First-principles data

Calculations on Sb replacing N (SbN) in wurtzite aluminum nitride (charge +3, spin 3/2, about C3v symmetry, nucleus: Sb with 4 Al at 2.54 to 2.55 Å, part of the defect and with the most spin) with DD-PBE0 on HSE06 geometries (remark: the ground state is unsure) yield an e²qQ/h for ¹²¹Sb of 81.5 MHz and an integrated spin magnetization in the atom's Voronoi volume of 1.317 electrons.
Calculations on the Sb–vacancy pair (E center) (SbGe–VGe) in diamond-cubic germanium (at the measured lattice, charge -1, spin 1, about C3v symmetry, nucleus: Sb with 3 Ge at 2.66 Å, part of the defect, 3.36 Å from the atom with the most spin) with DD-PBE0 on HSE06 geometries (remark: the ground state is unsure; probably depends on the cell's size) yield an e²qQ/h for ¹²¹Sb of 81.6 MHz and an integrated spin magnetization in the atom's Voronoi volume of 0.013 electrons.